* CrTaO4 in I41md: r2SCAN+U density of states effective mass for electrons 4.0 mₑ, effective density of states at the conduction band edge at room temperature 2e+20 cm⁻³, splitting between the lowest CB and the next like-spin CB 0.05 eV, valence-band hole effective mass 6.5 mₑ, m_h* (DOS) 7.2 mₑ, N_V (300 K) 4.8e+20 cm⁻³
* PaKRb₂O₄ in P2/m: r2SCAN density of states effective mass for electrons 4.6 mₑ, effective density of states at the conduction band edge at room temperature 2.4e+20 cm⁻³, CB1–CB2 separation 0.04 eV, valence-band hole effective mass 2.9 mₑ, m_h* (DOS) 3.6 mₑ, N_V (300 K) 1.7e+20 cm⁻³
* NaNi(SO4)F in C2/c: r2SCAN+U density of states effective mass for electrons 36 mₑ, effective density of states at the conduction band edge at room temperature 5.5e+21 cm⁻³, splitting between the lowest CB and the next like-spin CB 0.00 eV, valence-band hole effective mass 5.4 mₑ, m_h* (DOS) 11 mₑ, N_V (300 K) 9.7e+20 cm⁻³
* Ba₃GeSe₅ in Pnma: r2SCAN+rVV10 density of states effective mass for electrons 1.7 mₑ, effective density of states at the conduction band edge at room temperature 5.4e+19 cm⁻³, CB1–CB2 separation 0.00 eV, valence-band hole effective mass 1.1 mₑ, m_h* (DOS) 1.4 mₑ, N_V (300 K) 4.2e+19 cm⁻³
* RbUP₂O₈ in P-3m1: r2SCAN+U density of states effective mass for electrons 7.2 mₑ, effective density of states at the conduction band edge at room temperature 4.8e+20 cm⁻³, splitting between the lowest CB and the next like-spin CB 0.07 eV, exchange splitting between the conduction band minima of the two spin channels 0.24 eV, m_h* (DOS) 26 mₑ, N_V (300 K) 3.4e+21 cm⁻³
* BaCrO3 in C2221: r2SCAN+U density of states effective mass for electrons 9.6 mₑ, effective density of states at the conduction band edge at room temperature 7.4e+20 cm⁻³, splitting between the lowest CB and the next like-spin CB 0.00 eV, valence-band hole effective mass 10 mₑ, m_h* (DOS) 6.9 mₑ, N_V (300 K) 4.6e+20 cm⁻³
* ordered LiTlSe₁.₅S₀.₅ in C2: r2SCAN+rVV10 density of states effective mass for electrons 0.23 mₑ, effective density of states at the conduction band edge at room temperature 2.8e+18 cm⁻³, CB1–CB2 separation 1.20 eV, valence-band hole effective mass 0.73 mₑ, m_h* (DOS) 1.1 mₑ, N_V (300 K) 2.8e+19 cm⁻³
* C₇H₅AlCl₂O₂ in P-1: r2SCAN+rVV10 density of states effective mass for electrons 9.2 mₑ, effective density of states at the conduction band edge at room temperature 7e+20 cm⁻³, CB1–CB2 separation 0.07 eV, valence-band hole effective mass 13 mₑ, m_h* (DOS) 14 mₑ, N_V (300 K) 1.3e+21 cm⁻³
* BeHoCsS₃ in Cmcm: r2SCAN+rVV10 density of states effective mass for electrons 0.77 mₑ, effective density of states at the conduction band edge at room temperature 1.7e+19 cm⁻³, CB1–CB2 separation 0.36 eV, valence-band hole effective mass 0.91 mₑ, m_h* (DOS) 1.8 mₑ, N_V (300 K) 6e+19 cm⁻³
* TiRb₂Cl₄ in I4/mmm: r2SCAN+U+rVV10 density of states effective mass for electrons 3.5 mₑ, effective density of states at the conduction band edge at room temperature 1.6e+20 cm⁻³, splitting between the lowest CB and the next like-spin CB 0.68 eV, valence-band hole effective mass 5.3 mₑ, m_h* (DOS) 6.6 mₑ, N_V (300 K) 4.2e+20 cm⁻³
* CsRbAsP2 in Fmmm: r2SCAN+rVV10 density of states effective mass for electrons 0.59 mₑ, effective density of states at the conduction band edge at room temperature 1.1e+19 cm⁻³, CB1–CB2 separation 0.34 eV, valence-band hole effective mass 0.90 mₑ, m_h* (DOS) 0.97 mₑ, N_V (300 K) 2.4e+19 cm⁻³
* CoGaBrCl4 in P-1: r2SCAN+U+rVV10 density of states effective mass for electrons 21 mₑ, effective density of states at the conduction band edge at room temperature 2.4e+21 cm⁻³, splitting between the lowest CB and the next like-spin CB 0.00 eV, valence-band hole effective mass 2.3 mₑ, m_h* (DOS) 4.6 mₑ, N_V (300 K) 2.5e+20 cm⁻³
* MnTlSbI₆ in P312: r2SCAN+U+rVV10 density of states effective mass for electrons 3.1 mₑ, effective density of states at the conduction band edge at room temperature 1.4e+20 cm⁻³, splitting between the lowest CB and the next like-spin CB 0.00 eV, valence-band hole effective mass 2.5 mₑ, m_h* (DOS) 2.9 mₑ, N_V (300 K) 1.2e+20 cm⁻³
* TcCsF₈ in P4/nmm: r2SCAN density of states effective mass for electrons 20 mₑ, effective density of states at the conduction band edge at room temperature 2.2e+21 cm⁻³, CB1–CB2 separation 0.00 eV, m_h* (DOS) 38 mₑ, N_V (300 K) 5.9e+21 cm⁻³, energy separation between the two highest valence bands 0.00 eV
* Sc₂RaF₈ in C2/m: r2SCAN density of states effective mass for electrons 11 mₑ, effective density of states at the conduction band edge at room temperature 9.2e+20 cm⁻³, CB1–CB2 separation 0.02 eV, valence-band hole effective mass 12 mₑ, m_h* (DOS) 14 mₑ, N_V (300 K) 1.3e+21 cm⁻³
* zinc sulfide (ZnS) in P3m1: r2SCAN density of states effective mass for electrons 0.20 mₑ, effective density of states at the conduction band edge at room temperature 2.2e+18 cm⁻³, CB1–CB2 separation 0.01 eV, valence-band hole effective mass 1.2 mₑ, m_h* (DOS) 1.9 mₑ, N_V (300 K) 6.4e+19 cm⁻³ [observed: ZnS (phase not stated): hole mass 0.59 m_e]
* infinite-layer CuSrO₂: r2SCAN density of states effective mass for electrons 1.7 mₑ, effective density of states at the conduction band edge at room temperature 5.8e+19 cm⁻³, splitting between the lowest CB and the next like-spin CB 3.94 eV, valence-band hole effective mass 0.47 mₑ, m_h* (DOS) 3.7 mₑ, N_V (300 K) 1.8e+20 cm⁻³
* Zr₃Sr₅F₂₂ in P2₁2₁2: r2SCAN density of states effective mass for electrons 21 mₑ, effective density of states at the conduction band edge at room temperature 2.4e+21 cm⁻³, CB1–CB2 separation 0.00 eV, valence-band hole effective mass 24 mₑ, m_h* (DOS) 15 mₑ, N_V (300 K) 1.4e+21 cm⁻³
* LiPN₂ in P4₃2₁2: r2SCAN density of states effective mass for electrons 1.0 mₑ, effective density of states at the conduction band edge at room temperature 2.6e+19 cm⁻³, CB1–CB2 separation 0.24 eV, valence-band hole effective mass 1.1 mₑ, m_h* (DOS) 1.0 mₑ, N_V (300 K) 2.7e+19 cm⁻³
* sodium pentasulfide (Na₂S₅) in Pba2: r2SCAN density of states effective mass for electrons 1.0 mₑ, effective density of states at the conduction band edge at room temperature 2.6e+19 cm⁻³, CB1–CB2 separation 0.33 eV, valence-band hole effective mass 2.3 mₑ, m_h* (DOS) 3.6 mₑ, N_V (300 K) 1.7e+20 cm⁻³
* SmLi₃As₂ in P-3m1: r2SCAN density of states effective mass for electrons 0.88 mₑ, effective density of states at the conduction band edge at room temperature 2.1e+19 cm⁻³, CB1–CB2 separation 2.26 eV, valence-band hole effective mass 0.32 mₑ, m_h* (DOS) 0.53 mₑ, N_V (300 K) 9.7e+18 cm⁻³
* NbH₁₀C₄OS₂Cl₃ in P1: r2SCAN+rVV10 density of states effective mass for electrons 14 mₑ, effective density of states at the conduction band edge at room temperature 1.3e+21 cm⁻³, CB1–CB2 separation 1.32 eV, valence-band hole effective mass 8.6 mₑ, m_h* (DOS) 8.8 mₑ, N_V (300 K) 6.5e+20 cm⁻³
* C₂₂H₂₀N₂O₁₈U₂ in P-1: r2SCAN+rVV10 density of states effective mass for electrons 9.4 mₑ, effective density of states at the conduction band edge at room temperature 7.2e+20 cm⁻³, CB1–CB2 separation 0.04 eV, valence-band hole effective mass 8.1 mₑ, m_h* (DOS) 8.2 mₑ, N_V (300 K) 5.8e+20 cm⁻³
* ReP₂O₇ in P2₁: r2SCAN density of states effective mass for electrons 4.6 mₑ, effective density of states at the conduction band edge at room temperature 2.5e+20 cm⁻³, splitting between the lowest CB and the next like-spin CB 0.03 eV, valence-band hole effective mass 8.7 mₑ, m_h* (DOS) 7.8 mₑ, N_V (300 K) 5.5e+20 cm⁻³
* Rh₃Fe₂CuS₈ in R3m: r2SCAN density of states effective mass for electrons 3.8 mₑ, effective density of states at the conduction band edge at room temperature 1.8e+20 cm⁻³, splitting between the lowest CB and the next like-spin CB 0.00 eV, exchange splitting between the conduction band minima of the two spin channels 0.05 eV, valence-band hole effective mass 2.4 mₑ, m_h* (DOS) 4.6 mₑ
* HfLiNaCl₆ in P-31c: r2SCAN+rVV10 density of states effective mass for electrons 14 mₑ, effective density of states at the conduction band edge at room temperature 1.4e+21 cm⁻³, CB1–CB2 separation 0.00 eV, valence-band hole effective mass 4.3 mₑ, m_h* (DOS) 11 mₑ, N_V (300 K) 9.3e+20 cm⁻³
* AgSn₂P₃O₁₂ in R-3: r2SCAN density of states effective mass for electrons 0.48 mₑ, effective density of states at the conduction band edge at room temperature 8.5e+18 cm⁻³, CB1–CB2 separation 1.06 eV, valence-band hole effective mass 27 mₑ, m_h* (DOS) 18 mₑ, N_V (300 K) 2e+21 cm⁻³
* C₇H₁₀ClN₃O₃S in P-1: r2SCAN+rVV10 density of states effective mass for electrons 9.1 mₑ, effective density of states at the conduction band edge at room temperature 6.9e+20 cm⁻³, CB1–CB2 separation 0.15 eV, valence-band hole effective mass 3.6 mₑ, m_h* (DOS) 4.3 mₑ, N_V (300 K) 2.2e+20 cm⁻³
* Ca3ScTa3N8 in R-3m: r2SCAN density of states effective mass for electrons 0.29 mₑ, effective density of states at the conduction band edge at room temperature 3.8e+18 cm⁻³, CB1–CB2 separation 0.54 eV, valence-band hole effective mass 0.54 mₑ, m_h* (DOS) 1.2 mₑ, N_V (300 K) 3.1e+19 cm⁻³
* Mg₃RbCs₂H₉ in R-3m: r2SCAN density of states effective mass for electrons 0.40 mₑ, effective density of states at the conduction band edge at room temperature 6.4e+18 cm⁻³, CB1–CB2 separation 1.22 eV, valence-band hole effective mass 1.3 mₑ, m_h* (DOS) 3.7 mₑ, N_V (300 K) 1.8e+20 cm⁻³
* ScYF₆ in Fm-3m: r2SCAN density of states effective mass for electrons 9.0 mₑ, effective density of states at the conduction band edge at room temperature 6.8e+20 cm⁻³, CB1–CB2 separation 0.00 eV, valence-band hole effective mass 4.7 mₑ, m_h* (DOS) 19 mₑ, N_V (300 K) 2.1e+21 cm⁻³
* AgMgAcP₂ in P3m1: r2SCAN density of states effective mass for electrons 1.6 mₑ, effective density of states at the conduction band edge at room temperature 5.2e+19 cm⁻³, CB1–CB2 separation 1.34 eV, valence-band hole effective mass 0.48 mₑ, m_h* (DOS) 0.93 mₑ, N_V (300 K) 2.2e+19 cm⁻³